Calculated properties

PET-OMat-S (machine-learned potential) gives ZnRh₅Fe₄ [P4/mmm] a B0 of 182 GPa.
PBEsol gives Sc₃LuGe₄ [Cm] a B0 of 97 GPa.
MACE-MPA-0 (machine-learned potential) predicts that HfPdNiAl [P-3m1] has a B0 of 157 GPa.
rev-vdW-DF2 predicts that PtSCl₂ [P1̄] has a B0 of 21 GPa.
SevenNet-l3i5 (machine-learned potential) predicts that Mo₅CrGe₂ [P4̄m2] has a B0 of 208 GPa.
PBEsol predicts that InCe₂Ge₂ [P4/mbm] has a B0 of 72 GPa.
r2SCAN predicts that rubidium calcium hydride [Pm3̄m] has a B0 of 26 GPa.
r2SCAN gives SnSrS₂ [P2₁/m] a B0 of 43 GPa.
PET-OMat-S (machine-learned potential) gives Ir₂Cr [Cmcm] a B0 of 328 GPa.
MACE-MPA-0 (machine-learned potential) gives FeCo4PdPt5Cu [Pm] a B0 of 212 GPa.
PET-OMat-S (machine-learned potential) predicts that CrMoAs₂P₂ [Cm] has a B0 of 139 GPa.
PET-OMat-S (machine-learned potential) gives Co4ZnGa3 [R-3m] a B0 of 172 GPa.
MACE-MPA-0 (machine-learned potential) predicts that PdFe₃Mn₂ [C2/m] has a B0 of 105 GPa.
PBEsol predicts that Sn₂MnY₆ [P6̄2m] has a B0 of 57 GPa.
PBEsol gives AlB2SbAs2 [Cm] a B0 of 99 GPa.
PET-OMat-S (machine-learned potential) predicts that MgCe6Sn [P4/mmm] has a B0 of 35 GPa.
MACE-MPA-0 (machine-learned potential) predicts that Al₃SbAs₂ [Cmcm] has a B0 of 72 GPa.
SevenNet-l3i5 (machine-learned potential) gives CdSbO3 [R3] a B0 of 103 GPa.
PET-MAD-S 1.6 (machine-learned potential) gives Sc₅SiSe₂S₂ [C2/m] a B0 of 84 GPa.
SevenNet-0 (machine-learned potential) gives Co₃Ti₂Ge [P6₃/mmc] a B0 of 193 GPa.
PET-OMat-S (machine-learned potential) gives BaCo2Ga5 [Immm] a B0 of 50 GPa.
PBEsol gives FeRh4Si2 [R-3m] a B0 of 231 GPa.
PBEsol gives CuGa2PSe2 [I-4m2] a B0 of 75 GPa.
PET-OMAD-S (machine-learned potential) predicts that Au₃Pd₂La₂ [C2/m] has a B0 of 99 GPa.